TiN(111), with a full layer of O in the places of the next N, and H on one O in three, carrying the product of Ru(chd)(CO)3 → Ru(chd)(CO)2* + CO, H2 adsorbed, 0.93 nm² cell
functional: r2SCAN+rVV10
remark: not checked against measurements
molecular adsorption energy (negative if bound): -0.11 eV

low-cristobalite SiO$_{2}$(101) carrying 4.9 single (non-geminal) silanols per nm², MoCl5 adsorbed on a full inhibitor layer of (dimethylamino)trimethylsilane (bound by SiMe3(NMe2) + H* → SiC3H9* + C2H7N; 2.5 per nm²), 1.63 nm² cell
functional: optB88-vdW//r2SCAN+rVV10
remark: not checked against measurements
molecular adsorption energy (negative if bound): -0.63 eV

W(110), with half a layer of O in threefold hollows (2×1), HfCl4 adsorbed on a full inhibitor layer of butanethiol (bound by BuSH → C4H9S* + ½ H2; 5.3 per nm²), 1.70 nm² cell
functional: optB88-vdW//r2SCAN+rVV10
remark: not checked against measurements
molecular adsorption energy (negative if bound): -0.51 eV

amorphous HfO$_{2}$ film surface with an areal OH density of 6.7/nm², ZrCl4 adsorbed on a full inhibitor layer of butanethiol (bound by BuSH + OH* → C4H9S* + H2O; 3.3 per nm²), less one molecule per cell,, 1.19 nm² cell
functional: HSE06-D3(BJ)//r2SCAN+rVV10
remark: not checked against measurements; one patch of a glass that a learned potential made
molecular adsorption energy (negative if bound): -1.92 eV

(2×2)-O/Ru(0001) with 1/4 ML of O at hcp sites, bis(ethylcyclopentadienyl)ruthenium adsorbed on a full inhibitor layer of aniline (bound by aniline → C6H6N* + ½ H2; 4.0 per nm²), less one molecule per cell,, 1.76 nm² cell
functional: r2SCAN+rVV10
remark: not checked against measurements
molecular adsorption energy (negative if bound): -0.87 eV

bare Cu(110), bis(ethylcyclopentadienyl)ruthenium adsorbed on a full inhibitor layer of (dimethylamino)trimethylsilane (bound by SiMe3(NMe2) → SiC5H14N* + ½ H2; 1.9 per nm²), 1.08 nm² cell
functional: r2SCAN+rVV10
remark: not checked against measurements
molecular adsorption energy (negative if bound): -0.84 eV